Computed values

rev-vdW-DF2 gives inward transport of hydrogen atoms at the (100)-oriented molybdenum surface (1.3 H/nm², most stable surface site → most stable subsurface site within the top 2.15 Å) (remark: this method missed its lab check) an overall energy barrier without zero-point correction of 1.33 eV.

HSE06-D3(BJ)//r²SCAN+rVV10 gives the etch step (*O)SiF3 + HF(g) + NH3(g) → *OH + NH3(g) + SiF4(g) (HF breaking the last Si-O back bond, with NH3 as the proton's relay; once the site has reacted with 1 HF) on amorphous SiO₂ (4.1 OH/nm²) (site with one Si atom initially bonded to three F (1.56, 1.57, 1.57 Å) and one O (1.59 Å), 1.45 nm² surface cell) (remark: r2SCAN+rVV10 missed its lab check on barriers; a barrierless path may exist; a better way to the gas may need less; a higher saddle may lie on the way; one patch of a glass that a learned potential made; one site of one small amorphous model; the saddle covers only a later part of the step; the surface is metastable, as it has a lower form) a max_(i<j) (Ej − Ei) along the reaction path, including desorption of 1.65 eV.

rev-vdW-DF2//r²SCAN+rVV10 predicts that the ligand transfer F* + Al(CH3)3 → CH3* + AlF(CH3)2, which hands CH3 to a top Al atom (originally bonded to 5 F) on α-AlF₃(11-20) (surface unit cell of 1.39 nm²) (remark: r2SCAN+rVV10 missed its lab check on barriers; a higher saddle may lie on the way; a more strongly bound state lies off this path) has a max_(i<j) (Ej − Ei) along the reaction path, including desorption of 1.56 eV.